Computed values

| compound | case | method | result |
|---|---|---|---|
| gaseous HfCl3Br⁺ | doublet, cation of: bromotrichlorohafnium | ωB97X-D3(BJ) | zero-point energy 0.117 eV; lowest harmonic wavenumber 52 cm-1; highest harmonic wavenumber 449 cm-1 |
| gaseous Rh(OMe)3⁺ | doublet, cation of: trimethoxorhodium | ωB97X-D3(BJ) | zero-point energy 3.430 eV |
| gaseous B(OMe)2⁻ | singlet, anion of: dimethoxoboron | ωB97X-D3(BJ) | zero-point energy 2.345 eV |
| gaseous GaH2(PH3)⁺ | singlet, cation of: dihydrido(phosphine)gallium | ωB97X-D3(BJ) | zero-point energy 1.116 eV; highest harmonic wavenumber 2561 cm-1 |